{"formula": "Al2AsSb", "sg": "R3m, #160", "case": "(11-20)-oriented surface, 6.3 Å slab", "xc": "PBE", "remark": "doubtful: the gap is so narrow that the bands may be crossed or inverted", "calculated smallest direct gap [eV]": 0.175}
{"formula": "Sn3AlLi4Sr4", "sg": "P3m1, #156", "xc": "SevenNet-l3i5 (machine-learned potential)", "bulk modulus [GPa]": 26}
{"formula": "rocksalt PbSe", "case": "(0 0 1)-oriented surface, 15.3 Å slab", "xc": "r2SCAN", "ionization energy [eV]": 4.49}
{"formula": "InScY2N4", "sg": "R-3m, #166", "case": "(11-20)-oriented surface, 8.3 Å slab", "xc": "HSEsol", "calculated band gap [eV]": 1.43}
{"formula": "La2Sn2O7", "sg": "Fd-3m", "xc": "r2SCAN+rVV10", "calculated widest gap near the Fermi level [eV]": 3.480, "calculated gap between filled and empty levels [eV]": 3.480, "lab value": "band gap 4.5 eV (pyrochlore)"}
{"formula": "NiPtFe2", "sg": "Pmmm, #47", "xc": "EAM (force field)", "shear modulus (Hill average) [GPa]": 42.70, "Young's modulus (Hill average) [GPa]": 118.0}
{"formula": "In4Au", "sg": "C2/m, #12", "case": "(1 0 0)-oriented surface, 9.1 Å slab", "xc": "PBEsol", "work function [eV]": 4.13}
{"formula": "BSb", "sg": "F-43m", "case": "(110) surface, 5.6 Å film", "xc": "RPBE", "remark": "doubtful: it includes the strain energy of another functional's geometry", "surface energy [J/m2]": 1.05}
{"formula": "TaMoS4", "sg": "P-6m2", "case": "Re substituting for Mo, under -1.2% of biaxial strain in the (0001) plane, 1 in 4", "xc": "LDA", "remark": "doubtful: it includes the strain energy of another functional's geometry", "substitution energy [eV]": 1.28}
{"formula": "BaB2S4", "sg": "Cc, #9", "case": "neutral B self-interstitial, 28-site supercell", "xc": "HSE06@PBE", "calculated gap between filled and empty levels [eV]": 1.414, "net spin moment of the cell [μB]": 1, "largest spin moment on one atom [μB]": 0.109}
{"formula": "In4TeSeS2", "sg": "Cm", "case": "sheet, 1 layer", "xc": "HSE06@PBE", "calculated smallest direct gap [eV]": 2.126}
{"formula": "ZrHfGe2O8", "sg": "I-4, #82", "xc": "revPBE", "volume [Å³/atom]": 10.9}